Relaxed structures from a DFT study of these cases, among others:
- a bilayer of SnSSe (S-Sn-Se from the bottom) on HfSe2 in AbC AbC stacking; sites lettered from the bottom, anions in capitals, strained to a common lattice
- a bilayer of SnSSe (S-Sn-Se from the bottom) on HfSe2 in AbC BcA stacking; sites lettered from the bottom, anions in capitals, strained to a common lattice
- a bilayer of SnSSe (S-Sn-Se from the bottom) on HfSe2 midway between AbC AbC and AbC BcA stacking; sites lettered from the bottom, anions in capitals, strained to a common lattice
- a bilayer of SnSSe (S-Sn-Se from the bottom) on HfSe2 in AbC CaB stacking; sites lettered from the bottom, anions in capitals, strained to a common lattice
- a bilayer of SnSSe (S-Sn-Se from the bottom) on HfSe2 sliding from AbC AbC to AbC BcA stacking; sites lettered from the bottom, anions in capitals, strained to a common lattice
- a bilayer of SnSSe (S-Sn-Se from the bottom) on HfSe2 with its upper layer shifted 1/6 of the cell's long diagonal from AbC CaB stacking; sites lettered from the bottom, anions in capitals, strained to a common lattice
- a bilayer of SnSSe (S-Sn-Se from the bottom) on HfSe2 with its upper layer shifted 5/12 of the cell's long diagonal from AbC CaB stacking; sites lettered from the bottom, anions in capitals, strained to a common lattice
- a bilayer of SnSSe (S-Sn-Se from the bottom) on HfSe2 with its upper layer shifted 7/12 of the cell's long diagonal from AbC CaB stacking; sites lettered from the bottom, anions in capitals, strained to a common lattice

They can include metastable forms, forms that only their symmetry keeps from distorting, and reference structures, such as a clean host or a free molecule. Many lattices were held, and may come from another functional.

A free-standing sheet (1 Hf, 1 S, 3 Se and 1 Sn atoms), relaxed in r2SCAN+rVV10:
6
Lattice="3.2409 -1.8711 0 3.2409 1.8711 0 0 0 24" pbc="T T F"
Se 0 0 7.043
Hf 2.161 0 8.604
Se 4.321 0 10.165
S 4.321 0 13.914
Sn 0 0 15.36
Se 2.161 0 16.958

A free-standing sheet (1 Hf, 1 S, 3 Se and 1 Sn atoms), relaxed in r2SCAN+rVV10 with the layers' lateral shift held:
6
Lattice="3.2409 -1.8711 0 3.2409 1.8711 0 0 0 24" pbc="T T F"
Se 0.001 0 7.19
Hf 2.163 0 8.751
Se 4.317 0 10.312
S 5.412 0 13.767
Sn 1.077 0 15.214
Se 3.234 0 16.811

A free-standing sheet (1 Hf, 1 S, 3 Se and 1 Sn atoms), relaxed in r2SCAN+rVV10:
6
Lattice="3.2409 -1.8711 0 3.2409 1.8711 0 0 0 24" pbc="T T F"
Se 0 0 7.396
Hf 2.161 0 8.958
Se 4.321 0 10.52
S 0 0 13.56
Sn 2.161 0 15.006
Se 4.321 0 16.604

A free-standing sheet (1 Hf, 1 S, 3 Se and 1 Sn atoms), relaxed in r2SCAN+rVV10 with the layers' lateral shift held:
6
Lattice="3.2409 -1.8711 0 3.2409 1.8711 0 0 0 24" pbc="T T F"
Se 6.481 0 7.356
Hf 2.159 0 8.918
Se 4.323 0 10.479
S 0.532 0 13.6
Sn 2.704 0 15.047
Se 4.867 0 16.644

A free-standing sheet (1 Hf, 1 S, 3 Se and 1 Sn atoms), relaxed in r2SCAN+rVV10 with the layers' lateral shift held:
6
Lattice="3.2409 -1.8711 0 3.2409 1.8711 0 0 0 24" pbc="T T F"
Se 0 0 7.312
Hf 2.16 0 8.873
Se 4.322 0 10.435
S 1.074 0 13.645
Sn 3.243 0 15.092
Se 5.406 0 16.689

A free-standing sheet (1 Hf, 1 S, 3 Se and 1 Sn atoms), relaxed in r2SCAN+rVV10 with the layers' lateral shift held:
6
Lattice="3.2409 -1.8711 0 3.2409 1.8711 0 0 0 24" pbc="T T F"
Se 0.001 0 7.316
Hf 2.161 0 8.877
Se 4.32 0 10.438
S 1.62 0 13.641
Sn 3.781 0 15.088
Se 5.942 0 16.685

A free-standing sheet (1 Hf, 1 S, 3 Se and 1 Sn atoms), relaxed in r2SCAN+rVV10:
6
Lattice="3.2409 -1.8711 0 3.2409 1.8711 0 0 0 24" pbc="T T F"
Se 0 0 7.338
Hf 2.161 0 8.899
Se 4.321 0 10.461
S 2.161 0 13.619
Sn 4.321 0 15.065
Se 0 0 16.662

A free-standing sheet (1 Hf, 1 S, 3 Se and 1 Sn atoms), relaxed in r2SCAN+rVV10 with the layers' lateral shift held:
6
Lattice="3.2409 -1.8711 0 3.2409 1.8711 0 0 0 24" pbc="T T F"
Se 6.48 0 7.175
Hf 2.159 0 8.737
Se 4.324 0 10.298
S 3.233 0 13.782
Sn 5.404 0 15.228
Se 1.085 0 16.826

A free-standing sheet (1 Hf, 1 S, 3 Se and 1 Sn atoms), relaxed in rev-vdW-DF2:
6
Lattice="3.244 -1.8729 0 3.244 1.8729 0 0 0 24" pbc="T T F"
Se 0 0 7.053
Hf 2.163 0 8.631
Se 4.325 0 10.207
S 4.325 0 13.846
Sn 0 0 15.32
Se 2.163 0 16.948

A free-standing sheet (1 Hf, 1 S, 3 Se and 1 Sn atoms), relaxed in rev-vdW-DF2 with the layers' lateral shift held:
6
Lattice="3.244 -1.8729 0 3.244 1.8729 0 0 0 24" pbc="T T F"
Se 0.001 0 7.198
Hf 2.166 0 8.776
Se 4.321 0 10.352
S 5.422 0 13.7
Sn 1.076 0 15.175
Se 3.234 0 16.803

A free-standing sheet (1 Hf, 1 S, 3 Se and 1 Sn atoms), relaxed in rev-vdW-DF2:
6
Lattice="3.244 -1.8729 0 3.244 1.8729 0 0 0 24" pbc="T T F"
Se 0 0 7.412
Hf 2.163 0 8.99
Se 4.325 0 10.569
S 0 0 13.486
Sn 2.163 0 14.96
Se 4.325 0 16.588

A free-standing sheet (1 Hf, 1 S, 3 Se and 1 Sn atoms), relaxed in rev-vdW-DF2 with the layers' lateral shift held:
6
Lattice="3.244 -1.8729 0 3.244 1.8729 0 0 0 24" pbc="T T F"
Se -0.001 0 7.372
Hf 2.16 0 8.95
Se 4.328 0 10.528
S 0.529 0 13.526
Sn 2.708 0 15.001
Se 4.874 0 16.628

A free-standing sheet (1 Hf, 1 S, 3 Se and 1 Sn atoms), relaxed in rev-vdW-DF2 with the layers' lateral shift held:
6
Lattice="3.244 -1.8729 0 3.244 1.8729 0 0 0 24" pbc="T T F"
Se 0 0 7.321
Hf 2.161 0 8.898
Se 4.327 0 10.476
S 1.072 0 13.577
Sn 3.247 0 15.052
Se 5.413 0 16.68

A free-standing sheet (1 Hf, 1 S, 3 Se and 1 Sn atoms), relaxed in rev-vdW-DF2 with the layers' lateral shift held:
6
Lattice="3.244 -1.8729 0 3.244 1.8729 0 0 0 24" pbc="T T F"
Se 0.001 0 7.32
Hf 2.163 0 8.896
Se 4.325 0 10.475
S 1.62 0 13.579
Sn 3.785 0 15.054
Se 5.949 0 16.681

A free-standing sheet (1 Hf, 1 S, 3 Se and 1 Sn atoms), relaxed in rev-vdW-DF2:
6
Lattice="3.244 -1.8729 0 3.244 1.8729 0 0 0 24" pbc="T T F"
Se 0 0 7.34
Hf 2.163 0 8.916
Se 4.325 0 10.495
S 2.163 0 13.559
Sn 4.325 0 15.034
Se 0 0 16.661

A free-standing sheet (1 Hf, 1 S, 3 Se and 1 Sn atoms), relaxed in rev-vdW-DF2 with the layers' lateral shift held:
6
Lattice="3.244 -1.8729 0 3.244 1.8729 0 0 0 24" pbc="T T F"
Se 6.486 0 7.18
Hf 2.162 0 8.757
Se 4.328 0 10.334
S 3.236 0 13.719
Sn 5.409 0 15.193
Se 1.086 0 16.821

A free-standing sheet (1 Hf, 1 S, 3 Se and 1 Sn atoms), relaxed in optB86b-vdW:
6
Lattice="3.2385 -1.8697 0 3.2385 1.8697 0 0 0 24" pbc="T T F"
Se 0 0 7.05
Hf 2.159 0 8.63
Se 4.318 0 10.209
S 4.318 0 13.848
Sn 0 0 15.323
Se 2.159 0 16.951

A free-standing sheet (1 Hf, 1 S, 3 Se and 1 Sn atoms), relaxed in optB86b-vdW with the layers' lateral shift held:
6
Lattice="3.2385 -1.8697 0 3.2385 1.8697 0 0 0 24" pbc="T T F"
Se 0.001 0 7.193
Hf 2.162 0 8.773
Se 4.313 0 10.352
S 5.412 0 13.705
Sn 1.075 0 15.18
Se 3.229 0 16.808

A free-standing sheet (1 Hf, 1 S, 3 Se and 1 Sn atoms), relaxed in optB86b-vdW:
6
Lattice="3.2385 -1.8697 0 3.2385 1.8697 0 0 0 24" pbc="T T F"
Se 0 0 7.404
Hf 2.159 0 8.984
Se 4.318 0 10.565
S 0 0 13.494
Sn 2.159 0 14.968
Se 4.318 0 16.596

A free-standing sheet (1 Hf, 1 S, 3 Se and 1 Sn atoms), relaxed in optB86b-vdW with the layers' lateral shift held:
6
Lattice="3.2385 -1.8697 0 3.2385 1.8697 0 0 0 24" pbc="T T F"
Se 6.476 0 7.364
Hf 2.157 0 8.944
Se 4.321 0 10.524
S 0.528 0 13.534
Sn 2.703 0 15.009
Se 4.866 0 16.636

A free-standing sheet (1 Hf, 1 S, 3 Se and 1 Sn atoms), relaxed in optB86b-vdW with the layers' lateral shift held:
6
Lattice="3.2385 -1.8697 0 3.2385 1.8697 0 0 0 24" pbc="T T F"
Se 0 0 7.314
Hf 2.158 0 8.893
Se 4.319 0 10.474
S 1.071 0 13.584
Sn 3.241 0 15.059
Se 5.403 0 16.687

A free-standing sheet (1 Hf, 1 S, 3 Se and 1 Sn atoms), relaxed in optB86b-vdW with the layers' lateral shift held:
6
Lattice="3.2385 -1.8697 0 3.2385 1.8697 0 0 0 24" pbc="T T F"
Se 0.001 0 7.313
Hf 2.159 0 8.892
Se 4.317 0 10.473
S 1.618 0 13.585
Sn 3.779 0 15.06
Se 5.939 0 16.688

A free-standing sheet (1 Hf, 1 S, 3 Se and 1 Sn atoms), relaxed in optB86b-vdW:
6
Lattice="3.2385 -1.8697 0 3.2385 1.8697 0 0 0 24" pbc="T T F"
Se 0 0 7.334
Hf 2.159 0 8.912
Se 4.318 0 10.494
S 2.159 0 13.565
Sn 4.318 0 15.04
Se 0 0 16.667

A free-standing sheet (1 Hf, 1 S, 3 Se and 1 Sn atoms), relaxed in optB86b-vdW with the layers' lateral shift held:
6
Lattice="3.2385 -1.8697 0 3.2385 1.8697 0 0 0 24" pbc="T T F"
Se 6.475 0 7.176
Hf 2.158 0 8.755
Se 4.321 0 10.334
S 3.23 0 13.723
Sn 5.4 0 15.198
Se 1.085 0 16.826

A free-standing sheet (1 Hf, 1 S, 3 Se and 1 Sn atoms), relaxed in LDA:
6
Lattice="3.1915 -1.8426 0 3.1915 1.8426 0 0 0 24" pbc="T T F"
Se 0 0 7.132
Hf 2.128 0 8.695
Se 4.255 0 10.256
S 4.255 0 13.803
Sn 0 0 15.262
Se 2.128 0 16.869

A free-standing sheet (1 Hf, 1 S, 3 Se and 1 Sn atoms), relaxed in LDA with the layers' lateral shift held:
6
Lattice="3.1915 -1.8426 0 3.1915 1.8426 0 0 0 24" pbc="T T F"
Se 0.001 0 7.287
Hf 2.13 0 8.85
Se 4.252 0 10.411
S 5.332 0 13.648
Sn 1.06 0 15.108
Se 3.183 0 16.714

A free-standing sheet (1 Hf, 1 S, 3 Se and 1 Sn atoms), relaxed in LDA:
6
Lattice="3.1915 -1.8426 0 3.1915 1.8426 0 0 0 24" pbc="T T F"
Se 0 0 7.524
Hf 2.128 0 9.086
Se 4.255 0 10.653
S 0 0 13.409
Sn 2.128 0 14.869
Se 4.255 0 16.476

A free-standing sheet (1 Hf, 1 S, 3 Se and 1 Sn atoms), relaxed in LDA with the layers' lateral shift held:
6
Lattice="3.1915 -1.8426 0 3.1915 1.8426 0 0 0 24" pbc="T T F"
Se 6.382 0 7.482
Hf 2.126 0 9.043
Se 4.258 0 10.609
S 0.518 0 13.452
Sn 2.664 0 14.913
Se 4.797 0 16.519

A free-standing sheet (1 Hf, 1 S, 3 Se and 1 Sn atoms), relaxed in LDA with the layers' lateral shift held:
6
Lattice="3.1915 -1.8426 0 3.1915 1.8426 0 0 0 24" pbc="T T F"
Se 0 0 7.423
Hf 2.126 0 8.984
Se 4.257 0 10.549
S 1.054 0 13.511
Sn 3.194 0 14.972
Se 5.326 0 16.578

A free-standing sheet (1 Hf, 1 S, 3 Se and 1 Sn atoms), relaxed in LDA with the layers' lateral shift held:
6
Lattice="3.1915 -1.8426 0 3.1915 1.8426 0 0 0 24" pbc="T T F"
Se 0.001 0 7.417
Hf 2.127 0 8.977
Se 4.255 0 10.543
S 1.593 0 13.518
Sn 3.724 0 14.979
Se 5.853 0 16.584

A free-standing sheet (1 Hf, 1 S, 3 Se and 1 Sn atoms), relaxed in LDA:
6
Lattice="3.1915 -1.8426 0 3.1915 1.8426 0 0 0 24" pbc="T T F"
Se 0 0 7.436
Hf 2.128 0 8.995
Se 4.255 0 10.562
S 2.128 0 13.499
Sn 4.255 0 14.96
Se 0 0 16.565

A free-standing sheet (1 Hf, 1 S, 3 Se and 1 Sn atoms), relaxed in LDA with the layers' lateral shift held:
6
Lattice="3.1915 -1.8426 0 3.1915 1.8426 0 0 0 24" pbc="T T F"
Se 6.382 0 7.265
Hf 2.127 0 8.827
Se 4.257 0 10.389
S 3.186 0 13.671
Sn 5.321 0 15.13
Se 1.067 0 16.736

A free-standing sheet (1 Hf, 1 S, 3 Se and 1 Sn atoms), relaxed in r2SCAN+rVV10 with the layers' lateral shift held:
6
Lattice="3.2409 -1.8711 0 3.2409 1.8711 0 0 0 24" pbc="T T F"
Se 3.241 1.869 7.256
Hf 2.16 -0.002 8.817
Se 4.322 0.004 10.378
S 1.076 0.457 13.7
Sn 3.242 0.471 15.147
Se 5.404 0.475 16.745
